Computed values

fluorinated monoclinic HfO2(-111), with 18.3 F per nm², surface F atom (bonded to Hf; 0.5 Å below the adsorbate-free surface's top heavy atom) beside intact adsorbed iPrOH, coverage 0.76 per nm²
functional: r2SCAN on r2SCAN+rVV10 geometries
remark: the surface is metastable, as it has a lower form; a bond of the surface opens
Bader atomic charge q(F) in the electronic ground state: -0.68 e
Bader charge of F with the core hole (hole charge included): 0.05 e

adsorbate-free Ru (0001) facet, F atom (bonded to Mo, and to Ru of the surface; F-Mo 1.98 Å, F-surface Ru 2.15 Å; one of 3 alike) of intact adsorbed MoF6, surface concentration Γ = 0.99 nm⁻²
functional: r2SCAN on r2SCAN+rVV10 geometries
remark: at best metastable, as a reacted form is lower
Bader atomic charge q(F) in the electronic ground state: -0.61 e
Bader charge of F with the core hole (hole charge included): -0.02 e
Bader electron gain ΔN of the adsorbate in response to core ionization (overestimates the transferred charge): 0.63

amorphous Al₂O₃ surface with OH at an areal density of 7.2 nm⁻², F atom (bonded to B; accepting an H bond from O; one of 3 alike) of intact adsorbed BF3, surface concentration Γ = 0.90 nm⁻²
functional: r2SCAN on r2SCAN+rVV10 geometries
remark: one small patch, and a learned potential made the glass; the surface is metastable, as it has a lower form; a bond of the surface opens
Bader atomic charge q(F) in the electronic ground state: -0.85 e
Bader charge of F with the core hole (hole charge included): -0.01 e
Bader electron gain ΔN of the adsorbate in response to core ionization (overestimates the transferred charge): 0.10
spread of initial-state F 1s binding-energy shifts over like sites (maximum minus minimum): 0.46 eV

dried amorphous SiO2, with strained, exposed Si and 1.4 free OH per nm², F atom (bonded to Si of the surface; level with the adsorbate-free surface's top heavy atom) of reacted F2 (split into 2 × F (on Si)), coverage 0.69 per nm²
functional: r2SCAN on r2SCAN+rVV10 geometries
remark: one small patch, and a learned potential made the glass; the surface is metastable, as it has a lower form; other products may be lower
Bader atomic charge q(F) in the electronic ground state: -0.83 e
Bader charge of F with the core hole (hole charge included): 0.01 e
Bader electron gain ΔN of the adsorbate in response to core ionization (overestimates the transferred charge): 0.16

clean TiN(100) surface, F atom (bonded to Ti of the surface; one of 2 alike) of reacted XeF2 (split into Xe (on Ti) and 2 × F (on Ti)), surface concentration Γ = 0.86 nm⁻²
functional: r2SCAN on r2SCAN+rVV10 geometries
remark: other products may be lower
Bader atomic charge q(F) in the electronic ground state: -0.69 e
Bader charge of F with the core hole (hole charge included): -0.01 e
Bader electron gain ΔN of the adsorbate in response to core ionization (overestimates the transferred charge): 0.35

clean Si(100)-p(2×2) with buckled dimers, F atom (bonded to Si of the surface; one of 3 alike) of reacted ClF3 (split into Cl (on Si) and 3 × F (on Si)), surface concentration Γ = 0.85 nm⁻²
functional: r2SCAN on r2SCAN+rVV10 geometries
remark: other products may be lower
Bader atomic charge q(F) in the electronic ground state: -0.85 e
Bader charge of F with the core hole (hole charge included): -0.05 e
Bader electron gain ΔN of the adsorbate in response to core ionization (overestimates the transferred charge): 0.17
spread of initial-state F 1s binding-energy shifts over like sites (maximum minus minimum): 0.10 eV